Computed values

Heusler Fe$_2$MnSi, ε_[001] = -1.5%, uniaxial by r2SCAN+SOC -> density of states within about 0.2 eV of the Fermi level 0.736 states/eV per atom, largest spin moment on one atom 2.793 μB, largest orbital moment on one atom, in size 0.018 μB
ordered Ba$_2$Zn$_{0.5}$Cd$_{0.5}$ in Cmmm, biaxial ε$_∥$ = -1.5%, (001) plane by r2SCAN+SOC -> density of states within about 0.2 eV of the Fermi level 1.020 states/eV per atom, energy relative to the unstrained cell 2.027 meV/atom, mean in-plane stress, positive in tension -0.476 GPa
LaNiSb2 in P4/nmm, +1% biaxial strain in the (110) plane by r2SCAN -> density of states within about 0.2 eV of the Fermi level 0.626 states/eV per atom, energy relative to the unstrained cell 1.771 meV/atom, mean in-plane stress, positive in tension 1.137 GPa
GaCuPt$_2$ in Cmmm by optB86b-vdW -> density of states within about 0.2 eV of the Fermi level 0.304 states/eV per atom, mean Fermi velocity 7.622 10⁵ m/s